Computed values

Formula  System  Method  Remark  Lowest-energy spin multiplicity
gaseous HfH(NMe2)2⁻  anion of: bis(dimethylamido)hydridohafnium  ωB97M-V//ωB97X-D3(BJ)  -  1
gaseous SbOCl2⁺  rearranged, cation of: dichlorooxoantimony  ωB97M-V//ωB97X-D3(BJ)  -  1
gaseous BH(NMe2)⁻  anion of: (dimethylamido)hydridoboron  ωB97M-V//ωB97X-D3(BJ)  the ion is at best metastable  1
gaseous CoH2Cl⁺  rearranged, cation of: chlorodihydridocobalt  ωB97M-V//ωB97X-D3(BJ)  -  4
gaseous OsS  name: osmium monosulfide  ωB97M-V//ωB97X-D3(BJ)  -  5
gaseous SeO2Cl⁺  rearranged, cation of: chlorodioxoselenium  ωB97M-V//ωB97X-D3(BJ)  -  1
gaseous WBr4  name: tungsten tetrabromide  ωB97M-V//ωB97X-D3(BJ)  -  3
gaseous MoCl4(PMe3)⁺  cation of: tetrachloro(trimethylphosphine)molybdenum  ωB97M-V//ωB97X-D3(BJ)  -  2